DFT results

crystal & symmetry & system & method & remark & result \\
\hline
tetradymite (Bi2Te2S) & R-3m, rhombohedral & - & vdW-DF2 & - & minimum optical phonon frequency ω_min at the Γ point (imaginary modes negative) 30.35 cm⁻¹ \\
SrBiAsO6 & P312 & +2.4% biaxial strain in the (0001) plane & PBEsol & without LO-TO splitting & top zone-centre optical mode 625 cm⁻¹ \\
ordered Pt3Si1.5Ge0.5 & C2/m, monoclinic & - & PBEsol & - & mean atomic volume 15.2 Å^3/atom \\
Mg2VI6 & P-31m, trigonal & - & r2SCAN+D3(BJ) & - & magnetic moment 0.33 Bohr magnetons per atom \\
ordered Sn0.3Si0.7 & I-4m2, tetragonal & - & HSE06 & - & bulk elastic modulus 76 GPa \\
Al2ZrO5 & Cmcm & - & PBEsol & - & minimum optical phonon frequency ω_min at the Γ point (imaginary modes negative) 68.89 cm⁻¹; one-third of the trace of the high-frequency dielectric tensor 3.705; orientationally averaged refractive index in the long-wavelength limit 1.925 \\
ZnO & P63mc & - & PBEsol & doubtful: two programs disagree under PBEsol & minimum optical phonon frequency ω_min at the Γ point (imaginary modes negative) 64.24 cm⁻¹ \\
ordered Cs0.25K0.75Cl & Cmmm, orthorhombic & biaxial ε∥ = +3%, (010) plane & PET-OMAD-S (machine-learned potential) & without LO-TO splitting & top zone-centre optical mode 158 cm⁻¹ \\
alpha-magnesium sesquicarbide & - & [001]–[010] shear strain: +2.25% & r2SCAN & without LO-TO splitting & top zone-centre optical mode 1754 cm⁻¹ \\
Ge2STeSe2 & Cm & - & HSE06+D3(BJ) & without LO-TO splitting & top zone-centre optical mode 408 cm⁻¹ \\
Mg2AgInSe4 & I-42m, tetragonal & at p = 2 GPa & r2SCAN0 & - & theoretical energy gap 3.23 eV \\
aluminum diboride (AlB2) & P6/mmm, hexagonal & under uniaxial strain of +1% in the [0001] direction, other dimensions fixed & HSE06 & - & minimum optical phonon frequency ω_min at the Γ point (imaginary modes negative) 290.5 cm⁻¹ \\
Pb2SeTe & R-3m & - & PBEsol & without LO-TO splitting & top zone-centre optical mode 123 cm⁻¹ \\
AuSnIn2 & Pm & - & N12 & - & theoretical energy gap 0.00 eV \\
SnSi2Ge2 & Cm & at 1.5 GPa & PBEsol & without LO-TO splitting & top zone-centre optical mode 405 cm⁻¹ \\
Na2PtSe2 & Cmc2_1, orthorhombic & [010] axis strained uniaxially by -1.2% & HSE06 & - & first-shell Pt bond distance (max.) 2.474 Å; mean ε_trans 0.382 % \\